Calculated properties

Compound; Symmetry; Case; Functional; Remark; net magnetic moment of the simulation cell (spin only) [μ_B]; Largest single-site spin moment (m_max) [μ_B]
LiBaSb; P63/mmc, No. 194; neutral vacancy on the Ba sublattice, 24-atom supercell; r2SCAN meta-GGA; doubtful; 0.220; 0.026
Sc2GeSb2Te7; P-3m1, No. 164; Br incorporated on the Te sublattice (next to 3 Sc), 1/21 substitution; r2SCAN meta-GGA; doubtful; 1; 0.205
antiferrodistortive STO; -; Br incorporated on the O sublattice (6-fold site), 1/24 substitution; BLYP; doubtful; 0.230; 0.035
PuCl3 (plutonium trichloride); P63/m, No. 176; neutral He interstitial, 24-atom supercell; optPBE-vdW; -; 30; 4.999
Ca2MoO5; C2; Na substituting for Ca, 1 in 8; DFT (PBEsol); -; 1; 0.443
Lu2MoO6; I-42m, No. 121; Zr incorporated on the Lu sublattice, 1/8 substitution; r2SCAN meta-GGA; -; 1; 0.440
Cd2HgZn3S6; P3m1; Sb substituting for S (next to 1 Hg and 3 Zn), 1 in 18; r2SCAN meta-GGA; doubtful: the moment doesn't fit the electron count, so bands are partly filled on this k-mesh; 0.556; 0.140
InGaAl4Sb6; Pm, No. 6; neutral vacancy on the In sublattice, 48-atom supercell; DFT-LDA; doubtful; 0.000; 0.000